Simulation summary

crystal	symmetry	case	method	result
orthorhombic V12RhGa3	Pmmm	-	r2SCAN meta-GGA	log moment slope with log volume 15.8; hydrostatic bulk modulus 151 GPa
tetragonal TiAu4	I4/m	-	r2SCAN meta-GGA	quadrupole coupling size (Au) 70.2 MHz; highest NQR line (Au) 35.3 MHz
triclinic CuAg9Au2	P-1	Mössbauer signal from 197Au nuclei	r2SCAN meta-GGA	quadrupole splitting (Au) 0.24 mm/s
monoclinic CuP2O6	C2/c	300 K	r2SCAN meta-GGA	median lifetime (heat carriers along the best direction) 2.1 ps
Sr3CaRhO6	R-3c	-	r2SCAN shifted to the HSE06 gap	direct absorption at 589 nm 9.8 per μm
orthorhombic LiAc4AuO8	Cmmm	Mössbauer signal from 197Au nuclei	r2SCAN meta-GGA	quadrupole splitting (Au) 2.25 mm/s; field gradient Vzz (Au) 21.2 ×10²¹ V/m²; field gradient's asymmetry (Au) 0.01
Zr6IrAl2	P-62m	-	r2SCAN meta-GGA	field gradient Vzz (Ir) 47.4 ×10²¹ V/m²; field gradient's asymmetry (Ir) 0.00; quadrupole coupling size (Ir) 935 MHz; highest NQR line (Ir) 468 MHz
tetragonal CaCoAuP	P4/nmm	-	r2SCAN+SOC	orbital moments (spins along c, Co) 0.010 μB; orbital moments (spins along a, Co) 0.013 μB
skutterudite UPt4Ge12	-	-	r2SCAN meta-GGA	field gradient Vzz (Pt) 6.83 ×10²¹ V/m²; field gradient's asymmetry (Pt) 0.00; field gradient's asymmetry (Ge) 0.28
orthorhombic BaAg2GeSe4	I222	-	r2SCAN+rVV10	rms displacement at 298 K (Ag, a) 0.144 Å; rms displacement at 298 K (Ag, b) 0.179 Å; rms displacement at 298 K (Ag, c) 0.202 Å; rms displacement at 298 K (Ba, a) 0.131 Å; rms displacement at 298 K (Ba, b) 0.119 Å; rms displacement at 298 K (Ba, c) 0.109 Å
monoclinic ScInS3	P2_1/m	-	r2SCAN+SOC	undoped carriers of each sign (900 K) 6.5e+14 per cm³
tetragonal Cd2OS	I-42d	-	GW (G0W0 from r2SCAN)	theoretical band gap 1.48 eV
trigonal BaTaVO6	P3	-	r2SCAN meta-GGA	hole polaron mass 6.9 m_e
triclinic Rb6Co3Cl14	P1	-	r2SCAN+U+rVV10	mean Bader charge (Rb) 0.87 e; mean Bader charge (Co) 1.36 e; mean Bader charge (Cl) -0.66 e
orthorhombic MnFe6Ga6	Immm	-	r2SCAN+SOC	orbital moments (spins along a, Mn) 0.020 μB; orbital moments (spins along c, Mn) 0.022 μB
tetragonal CsAgO	I4/mmm	native cesium interstitial (Cs_i), under the most favorable growth conditions for the defect	r2SCAN+rVV10 with HSE06 band edges	formation energy with Fermi level at valence band top (charge +1) -0.31 eV